Calculated properties

At the ωB97X-D3(BJ) level, gaseous Si(O)H2 (name: dihydridooxosilicon) shows a Si partial atomic charge (Hirshfeld) of 0.55 e, an O partial atomic charge (Hirshfeld) of -0.46 e and a Hirshfeld atomic charge of each H of -0.05 e.
At the LAK + Boltzmann transport with a constant mean free path level, Y₅Si₃H (P6₃/mcm, No. 193) (r²SCAN geometry) (remark: not checked against measurements; a lower, magnetic state may exist) shows a [ρ(B) − ρ(0)]/ρ(0) (orbital, B ⊥ J, mean of three axes, Bλ = 100 T nm) of 2.3 %, a [ρ(B) − ρ(0)]/ρ(0) (orbital, B ⊥ J, mean of three axes, Bλ = 1000 T nm) of 66 %, a longitudinal orbital magnetoresistance Δρ/ρ at Bℓ = 100 T nm, averaged over three axes of 0.62 % and a longitudinal orbital magnetoresistance Δρ/ρ at Bℓ = 1000 T nm, averaged over three axes of 15 %.
According to RPBE//rev-vdW-DF2, TaSi₂(s) formation via TaF₅(g) + 13/4 SiH₃N(CH₃)₂(g) → TaSi₂(s) + 5/4 SiF₄(g) + 13/4 CH₃NCH₂(g) + 13/2 H₂(g) (remark: this method missed its lab check, putting depositions too far uphill) has a reaction energy without zero-point or thermal corrections of 1.98 eV, a Gibbs reaction energy at 200 °C, all gases at 1 bar each of -2.44 eV, a Gibbs reaction energy at 300 °C, all gases at 1 bar each of -3.20 eV and a Gibbs reaction energy at 400 °C, all gases at 1 bar each of -3.98 eV.
At the ωB97M-V/SMD//B3LYP-D4 level, the aqueous cleavage of the Si-H bond of SiH(SiH3)2-H (a cluster model of silicon) by two HF (reactants plus 3 explicit H2O, preformed etchant complex conc. 1 M, associative mechanism) (remark: this method missed its lab check; in ωB97M-V/SMD it lies below a neighboring minimum, so is no barrier from that side) shows a ΔG(TS2, Si–H cleavage + H transfer) vs. separated reactants at 25 °C of 91.0 kJ/mol.
At the transition-state theory on optB88-vdW//r2SCAN+rVV10 level, the reaction C4H10O3P* + H2 → BuPO3H2 + H* at a full inhibitor layer of butylphosphonic acid (bound by BuPO3H2 → PC4H10O3* + ½ H2; 5.7 per nm²) on bare ruthenium(0001) (cell footprint 1.57 nm², gas pressure set to 10 Pa) (remark: r2SCAN+rVV10 missed its lab check on layers' densities and losses) shows a log10(k_rev/s⁻¹) at 250 °C of 11.3 and a log10 of the reaction probability per impingement at T = 250 °C of -11.0.
At the HSE06 on r2SCAN geometries level, an O atom (neighbours Zn at 1.93 Å (which has 4 O), Zn at 1.95 Å (3 O), Zn at 1.95 Å (3 O), In at 2.22 Å (5 O); 2.48 Å from the defect) at an O vacancy (charge +1; the missing O was bonded to 1 In and 3 Zn; nearest metals Zn at 2.0 Å, Zn at 2.2 Å, In at 2.4 Å, Zn at 2.8 Å and Zn at 3.4 Å) in amorphous ternary oxide containing indium and zinc in a mole ratio of 1 to 3 (remark: not checked against measurements; a learned potential made the glass; it may ionize in a larger cell; this form is never the stable one in HSE06) shows a ¹⁷O Fermi contact term of -85.0 MHz, a smallest-magnitude ¹⁷O A-tensor principal component of -73.0 MHz, a principal value of A(¹⁷O) with the second-largest magnitude of -74.0 MHz and a largest-magnitude principal component of the oxygen-17 hyperfine interaction of -106 MHz.
According to HSE06 on r2SCAN+rVV10 geometries, the 180° domain wall parallel to (21-30) in Al₀.₇₉₆Sc₀.₂₀₄N (wurtzite, P6_3mc) (an IDB* broken by a kink at every 2.5 cells, which steps forward by shifting these kinks along, for one random draw of 216 sites with no configurational averaging) (remark: not checked against measurements) has a domain wall energy of 219 mJ/m².
At the ωB97M-V//r2SCAN+rVV10 level, the etch step (*Ge)2SiF2 + F2(g) → (*Ge)SiF3 + *GeF (F2 breaking the Si-Ge back bond; once the site has reacted with 1 F2; Ge in place of three of the site's Si neighbours) on Si(100)-(2×1), with one F on each dimer atom (1.18 nm² cell) (remark: not checked against measurements) shows an energy of reaction at the most stable site found, referenced to the separated reactants of -7.28 eV.